DFT results

Task: estimate the HSE06 on r2SCAN+rVV10 geometries result for an untwisted (0°) GaS bilayer with AbbA BccB interlayer registry (stacking listed bottom to top, anions in uppercase) (remark: not checked against measurements).
Answer: atom-averaged electrostatic potential of the upper layer minus that of the lower layer -7.1 mV